First-principles data

Task: estimate the DFT-r2SCAN result for CaSO4 [Ama2] (no spin).
Answer: density ρ 2.98 g cm⁻³ and atomisation energy per atom 5.10 eV/atom
In the lab, CaSO4 (CaSO4 II (anhydrite), Cmcm) shows a density of 2.96 g/cm³. In the lab, CaSO4 (Cmcm) shows a cohesive energy of 2887.8 kJ/mol, or 4.9883 eV per atom (298 K, enthalpy of atomisation at 298.15 K).

Q: What does DFT-r2SCAN give for orthorhombic LaSb2 [Cmcm]?
A: The density ρ is 7.04 g cm⁻³, the decomposition energy (negative if stable) is 41 meV atom⁻¹, the atomisation energy per atom is 4.00 eV/atom and the DOS at EF is 0.44 per eV per atom.

Task: estimate the DFT-r2SCAN result for B33 NiZr [Cmcm].
Answer: density ρ 7.52 g cm⁻³, decomposition energy (negative if stable) -68 meV atom⁻¹, atomisation energy per atom 5.63 eV/atom and DOS at EF 0.49 per eV per atom
Measurements on NiZr (Cmcm) find a cohesive energy of 5.88 eV per atom (B33 (CrB type)).

Q: What does r2SCAN+rVV10 give for Ga2S3 [C2]?
A: The density ρ is 3.62 g cm⁻³, the decomposition energy (negative if stable) is 53 meV atom⁻¹ and the atomisation energy per atom is 3.82 eV/atom.
Measurements on Ga2S3 (Cc) find a density of 3.65 g/cm³ (298 K) and a cohesive energy of 3.92 eV per atom (heats of formation).

Q: What does rev-vdW-DF2 give for orthorhombic Ac2RaTe3S3 [Pmmn]?
A: The density ρ is 7.08 g cm⁻³ and the DOS at EF is 0.17 per eV per atom.

Task: estimate the DFT-PBEsol result for Y2AlSi3 [Imm2].
Answer: density ρ 4.15 g cm⁻³ and DOS at EF 0.46 per eV per atom

Q: What does DFT-PBEsol give for cubic AlIr2Mg [Fm-3m]?
A: The density ρ is 13.09 g cm⁻³ and the DOS at EF is 0.27 per eV per atom.

Q: What does r2SCAN+rVV10 give for rhombohedral NaI [R-3m]?
A: The density ρ is 3.80 g cm⁻³, the decomposition energy (negative if stable) is 9 meV atom⁻¹ and the atomisation energy per atom is 2.76 eV/atom.
When NaI (Fm-3m) is measured, the density is 3.67 g/cm³ (nominal density) and the cohesive energy is 120.2 kcal/mol (experimental atomization energy per formula unit).

Task: estimate the r2SCAN+rVV10 result for monoclinic Be2Rb2O3 [C2/c].
Answer: density ρ 3.25 g cm⁻³, decomposition energy (negative if stable) 43 meV atom⁻¹ and atomisation energy per atom 4.85 eV/atom

Task: estimate the DFT-r2SCAN result for monoclinic Na2N2O5 [C2].
Answer: density ρ 2.28 g cm⁻³, decomposition energy (negative if stable) 39 meV atom⁻¹ and atomisation energy per atom 3.83 eV/atom

Q: What does DFT-r2SCAN give for RbPb2Ta3O10 [Amm2]?
A: The density ρ is 8.34 g cm⁻³, the decomposition energy (negative if stable) is 24 meV atom⁻¹ and the atomisation energy per atom is 6.27 eV/atom.

Q: What does DFT-r2SCAN give for Al3AsSeS2 [Pm]?
A: The density ρ is 3.11 g cm⁻³, the decomposition energy (negative if stable) is 36 meV atom⁻¹ and the atomisation energy per atom is 4.13 eV/atom.